Calculated properties

Task: estimate the HSE06 on r²SCAN+rVV10 geometries result for Cr-doped layered hexagonal GaN (25% of cation sites, layers held flat) (fully relaxed, single Ga36Cr12N48 SQS) (remark: this method missed its lab check; an electronic state is unsure).
Answer: computed bandgap (counting any defect levels) 1.54 eV

Task: estimate the r²SCAN result for oxygen vacancy near the interface of (1-100)-oriented GaN with SiO2 (distance to interface 1 = 1.5 Å, in a-SiO2, Si coordination number 2) (remark: one site in one model; a metastable level in HSE06; a nearby site is lower; a lower state of another sort isn't counted; the same calculation in HSE06 missed its lab check).
Answer: energy of the +1/0 transition level relative to the valence-band edge of GaN 0.52 eV

Task: estimate the DD-PBE0 on HSE06 geometries result for a silicon-on-hafnium substitution neighboring a silicon-on-hafnium substitution in ordered Hf0.5Zr0.5O2 [Pc] (polar orthorhombic phase, Hf and Zr in alternate (001) planes, charge +1, spin 1/2, about C1 symmetry, nucleus: Si with 4 O at 1.64 to 1.67 Å, part of the defect, 2.88 Å from the atom with the most spin) (remark: a lower, rearranged state exists).
Answer: spin-up minus spin-down electron count in the atom's Voronoi cell -0.003 electrons

Task: estimate the B3LYP-D4/C-PCM result for the first intermediate in H3PO4-induced Si–O bond rupture in water for a Si(OH)3–OSiH3 cluster representing SiO2 (6 further explicit waters, etchant at 1 mol/L, associative path; at this point: adduct).
Answer: silicon–oxygen separation along the bond to the leaving group 1.739 angstrom

Q: What does PBEsol at r²SCAN's lattice give for potassium at an interstitial site neighboring an aluminum-on-silicon substitution in alpha-quartz SiO2 (C1 geometry, q = 0)?
A: The mean separation of the defect's aluminum atom from 3 neighbouring oxygen atoms is 1.732 angstrom.

Task: estimate the HISS result for a tantalum-on-hafnium substitution neighboring a tin-on-hafnium substitution in baddeleyite-type HfO2 (spin-polarized, total moment 0 μB at charge state -1 and 1 μB at charge state -2, not the lowest-energy structure but a metastable one at charge state -1) (remark: such barriers missed their lab check, and real ones can be far lower).
Answer: classical activation energy for electron capture at charge -1, from the CC diagram 0.01 eV and E_b (Marcus), electron capture, q = -1 0.01 eV

Task: estimate the GGA-PBEsol result for the band of the O-H stretch of weakly hydrogen-bonded OH bonded to two Al (the lower in wavenumber of 2 such; one mode per cell) at the reacting site before the step O-SiMe3* + ZnEt2 → O-ZnEt* + SiMe3Et (earlier: SiMe3(NMe2) binds at O-H and loses NMe2 as HNMe2) on hydroxylated α-Al2O3(0001), with 15.3 bridging OH per nm² (1.4 nm² cell) (remark: not checked against measurements; rough, from few k-points).
Answer: IR band intensity per simulation cell (sum over both field directions parallel to the surface) 47 km/mol

Task: estimate the DD-PBE0 on HSE06 geometries result for an iron-on-zirconium substitution in monoclinic ZrO2 [P21/c] (charge -2, spin 2, about C1 symmetry, nucleus: Zr with 7 O at 1.96 to 2.34 Å, 3.87 Å from the atom with the most spin) (remark: hardly checked against measurements for such a metal; the isotropic part lacks core polarization).
Answer: ⁹¹Zr dipolar hyperfine term T (A∥ = a_iso + 2T) -0.23 MHz

Task: estimate the r²SCAN on HSE06 geometries result for a cobalt-on-silicon substitution in β-SiC (3C polytype, charge -2, spin 3/2, about Td symmetry, nucleus: C with 4 Si at 1.87 to 1.90 Å, 4.77 Å from the atom with the most spin, mean of 12 alike) (remark: in a test radical the isotropic part was over 25% off the all-electron value).
Answer: ¹³C Fermi contact term a 4.63 MHz and ¹³C anisotropic hyperfine parameter b (A∥ = a + 2b) 0.43 MHz

Q: What does r²SCAN+rVV10 give for SnO2(110) (rutile, initially clean) + 1.6 HF(ads) per nm² (1.29 nm² supercell) (remark: from a provisional projection; sensitive to the slab's thickness)?
A: The baseline mean ICOHP per surviving Sn–O back bond, prior to modification, surface Sn that goes on to bond 1 added F is -5.00 eV and the mean ICOHP of the intact Sn–O back bonds after modification, for surface Sn bonded to 1 added F is -4.50 eV.

Task: estimate the r²SCAN ΔSCF result for an O atom (of a hydroxyl; neighbours Ga at 1.86 Å (which has 4 O), Ga at 1.91 Å (5 O); H at 0.991 Å; 0.99 Å from the defect) at interstitial H (charge -1; as a hydroxyl; nearest metals Ga at 2.5 Å, Ga at 2.5 Å, Ga at 2.7 Å, Ga at 3.2 Å and Ga at 3.2 Å) in amorphous Ga2O3 (remark: a learned potential made the glass; metals trap two of the electrons; without the cell's charged background, about 0.2 eV higher per unit of positive charge).
Answer: O 1s core-level shift (CLS) from the mean O binding energy in the pristine film 0.43 eV

Q: What does r²SCAN+rVV10 give for the Si DB (back-bond neighbors: 1 Ge, 1 O, 1 Si) near the SiO2/strained Si0.5Ge0.5(001) interface (in-plane lattice constant of Si) (0.7 Å into the Si0.5Ge0.5 from interface 2, total charge 0, reaction: Si• + HF → Si-F + H) (remark: one path at one site in one model; the released atom ends up bonded, not free; an end point may not be fully relaxed; the climb out of an intermediate well exceeds this barrier; more than one step, with one saddle converged; the path dips below its start; not checked against measurements)?
A: The forward activation energy is 0.18 eV.

Q: What does r²SCAN molecular dynamics give for the N PKA in Ga1 N1 [P63mc] (wurtzite phase, primary knock-on atom with 4 Ga nearest neighbors, 192-atom simulation cell, T = 0 K, initial velocity along [0.45 -1 0.55 0.56], 32° from the vector to a nearest neighbor, aimed 1.0 Å wide of the Ga atom 1.6 Å ahead) (remark: not checked against measurements; from the kinematics of one head-on collision with a free atom)?
A: The threshold H ion energy for any lasting displacement damage is 59.9 eV, the threshold He ion energy for any lasting displacement damage is 21.7 eV, the threshold B ion energy for any lasting displacement damage is 15.3 eV, the threshold F ion energy for any lasting displacement damage is 15.4 eV, the threshold Ar ion energy for any lasting displacement damage is 19.5 eV and the threshold As ion energy for any lasting displacement damage is 28.3 eV.

Task: estimate the HSE06 result for Ga at the As site near the cation-terminated In0.5Ga0.5As(001) interface with Al2O3 on top (8.0 Å from interface 1 toward the In0.5Ga0.5As bulk, top cation-terminated (001) In0.5Ga0.5As/Al2O3 boundary, bonds to 2 Ga + 2 In) (remark: one site in one model; one charge is only metastable; this method missed its lab check).
Answer: energy of the +2/+1 transition level relative to the valence-band edge of In0.5Ga0.5As -0.34 eV, (+2/+1) charge transition level below the CBM of In0.5Ga0.5As 0.86 eV, (+2/+1) charge transition level above the a-Al2O3 VBM 2.07 eV, CTL (+2/+1) depth below the a-Al2O3 CBM 3.37 eV, energy of the +1/0 transition level relative to the valence-band edge of In0.5Ga0.5As -0.09 eV and (+1/0) charge transition level below the CBM of In0.5Ga0.5As 0.61 eV

Task: estimate the r²SCAN molecular dynamics result for the recoil ejection of Ta from the surface of adsorbate-free Ta(100) (topmost Ta, 9-fold coordinated to Ta atoms of the surface, recoiling along the outward normal with an initial 9.841 eV, lateral cell area 0.87 nm², 0 K, single MD trajectory).
Answer: upward displacement of the Ta atom at 16.53 fs 0.53 angstrom, upward displacement of the Ta atom at 35.06 fs 1.06 angstrom, upward displacement of the Ta atom at 52.64 fs 1.50 angstrom, upward displacement of the Ta atom at 77.42 fs 2.04 angstrom, upward displacement of the Ta atom at 107.81 fs 2.57 angstrom and upward displacement of the Ta atom at 143.53 fs 3.07 angstrom

Task: estimate the HSE06 result for a nitrogen vacancy neighboring a germanium-on-aluminum substitution in wurtzite AlN [P63mc] (spin-polarized, total moment 0 μB at charge state 0 and 1 μB at charge state -1, not the lowest-energy structure but a metastable one at charge state 0) (remark: one charge is never the lowest (negative U)).
Answer: acceptor ionization energy (0/−) 4.72 eV and (0/−) charge transition level below the CBM 0.88 eV

Q: What does r²SCAN+rVV10 give for a parallel-stacked MoSi2N4 bilayer on the sliding path from AbBcBbA BcCaCcB to AbBcBbA CaAbAaC stacking (P = 4 GPa along the layer normal, ABC notation starting at the bottom, uppercase for anion sites) (remark: this method missed its lab check)?
A: The Frenkel–Kontorova soliton width for a shear wall is 5.02 nm.

Task: estimate the r²SCAN result for W impurity at the coincidence interface of (110)-oriented Mo and (0001)-oriented Ti (most stable interstitial site that displaces no host atom, one solute atom per 1.05 nm², matched at 15:14 surface cells, rotated by 0.4°, Ti strained by 1.4% and -0.6%) (remark: not checked against measurements; an idealized interface, with no sites tried inside the Ti; the partner has distorted; a lower, rearranged form isn't counted; may depend strongly on the coverage).
Answer: segregation energy relative to a substitutional site in bulk Mo (negative = favorable segregation) -0.49 eV

Task: estimate the rev-vdW-DF2 result for an adlayer of MoCp on Si-terminated Mo5Si3(110) (supercell area of 1.01 nm²) (remark: not checked against measurements).
Answer: E_f per adsorbate at 1.0 nm⁻² (average, referenced to Mo(s), CH4(g) and H2(g)) 4.21 eV, E_f per adsorbate at 2.0 nm⁻² (average, referenced to Mo(s), CH4(g) and H2(g)) 4.30 eV, E_f per adsorbate at 3.0 nm⁻² (average, referenced to Mo(s), CH4(g) and H2(g)) 4.44 eV and E_f per adsorbate at 4.0 nm⁻² (average, referenced to Mo(s), CH4(g) and H2(g)) 4.86 eV

Q: What does RPBE//rev-vdW-DF2 give for the reaction Ru(chd)(CO)3* → Ru(CO)3* + chd* on Al-terminated RuAl(100) precovered with 4.3 C2H5 per nm² (1.61 nm² cell, chd: 1,3-cyclohexadiene) (remark: the clean surface's value is doubtful; it binds differently on the clean surface)?
A: The difference in gas-referenced transition-state energy between the covered and clean surfaces (covered − clean) is 1.76 eV.

Q: What does harmonic transition-state theory on r²SCAN+rVV10//rev-vdW-DF2 give for N2H4(ad) → NH2NH(ad) + H(ad) on Cp/Ir(111) (Cp precoverage 1.9 × 10¹⁴ cm⁻²) (supercell area of 1.61 nm²) (remark: the same calculation in rev-vdW-DF2 missed its lab check on clean surfaces' barriers; the layer has a lower arrangement that the search missed; any barrier to entering the layer is left out)?
A: The log10(reaction probability per collision from the gas) at 300 °C, site blocking by the layer ignored is 0.0.

Task: estimate the r²SCAN+rVV10 result for an unsupported 6-cation-layer slab model of the rutile (P42/mnm) GeO2 (101) surface (2 by 1 cell, top and bottom faces each with 2 × (O removed, NH put in its place) per 46 Å² cell) (remark: not checked against measurements).
Answer: surface stress along the 8.81 Å cell edge (tensile positive) -5.32 N/m, surface stress perpendicular to the 8.81 Å cell edge (tensile positive) -2.10 N/m and absolute value of the shear surface stress τ_xy with x parallel to the 8.81 Å lattice vector 0.02 N/m

Task: estimate the r²SCAN on HSE06 geometries result for a silver-on-titanium substitution in tetragonal SrTiO3 [I4/mcm] (charge 0, spin 1/2, about C1 symmetry, nucleus: O with 1 Ti at 1.96 Å, 1 Ag at 1.99 Å and 3 Sr at 2.62 to 2.82 Å, 1.99 Å from the atom with the most spin) (remark: this charge is never the stable one; some of the distortion may be the host's own; in a test radical the isotropic part was over 25% off the all-electron value).
Answer: ¹⁷O Fermi contact term -17.2 MHz and uniaxial hyperfine constant b of the oxygen-17 nucleus (A∥ = a + 2b) -5.95 MHz

Task: estimate the HSE06 result for an iron-on-hafnium substitution in Hf1 O4 Si1 [I41/amd] (charge +1, spin 7/2, about C1 symmetry, nucleus: Si with 4 O at 1.60 to 1.66 Å, 3.32 Å from the atom with the most spin) (remark: the isotropic part lacks core polarization).
Answer: ²⁹Si Fermi contact term 5.60 MHz and ²⁹Si anisotropic HFCC A_aniso (A∥ = A_iso + 2A_aniso) -0.32 MHz